| Formula | System | Functional | Effective coordination number of Nb | Mean bond length of Nb [Å] | Effective coordination number of Hf | Mean bond length of Hf [Å] | Effective coordination number of Sr | Mean bond length of Sr [Å] |
|---|---|---|---|---|---|---|---|---|
| Sr/Nb co-substituted HfO2 (monoclinic, P21/c) with cation fractions of 6.25% and 12.5%, respectively | stress-free, one quasi-random Hf26Nb4Sr2O64 cell | r²SCAN+rVV10 | 6.2 | 2.030 | 6.7 | 2.127 | 6.8 | 2.373 |